First-principles data

a freestanding (101)-oriented Hf0.5Zr0.5O2 thin film 6 cation layers thick, cut from the ferroelectric orthorhombic Pca2_1 phase (polar axis c, Hf and Zr in alternate planes, with 3 H2O taken up on each face and 1 × (H⁺ taken off on the positive face and H⁺ added on the negative face) per 37 Å² cell) was studied in one-shot HSE06 on r2SCAN+rVV10 orbitals and geometries (remark: not checked against measurements; sensitive to the arrangement of H), where its ΔIP vs. bare film (bulk VBM reference, mean of both surfaces) equals -0.83 eV.

an unsupported 8-cation-layer HfO2 (011) slab cleaved from the monoclinic P21/c phase (with 5 H2O taken up on each face per 37 Å² cell) was studied in one-shot HSE06 on r2SCAN+rVV10 orbitals and geometries (remark: not checked against measurements; some molecules are loosely bound and turn easily; sensitive to the arrangement of H), where its ΔIP vs. bare film (bulk VBM reference, mean of both surfaces) equals -0.91 eV.

Within one-shot HSE06 on r2SCAN+rVV10 orbitals and geometries, a free-standing (100) film of 6 cation layers cut from antipolar orthorhombic (Pbca) ZrO2 (indexed on a 10.1 × 5.3 × 5.1 Å cell, with 2 NH3 taken up on each face per 27 Å² cell) (remark: not checked against measurements; sensitive to the arrangement of H) is found to have a ΔIP vs. bare film (bulk VBM reference, mean of both surfaces) of -3.11 eV.

a free-standing (001) film of 6 cation layers cut from β (C2/m) Ga2O3 (indexed on a 12.2 × 3.0 × 5.8 Å cell, 2×1 cell, with 2 × (O replaced by NH) on each face per 37 Å² cell) was studied in one-shot HSE06 on r2SCAN+rVV10 orbitals and geometries (remark: not checked against measurements; sensitive to the arrangement of H), where its ΔIP vs. bare film (bulk VBM reference, mean of both surfaces) equals -2.32 eV.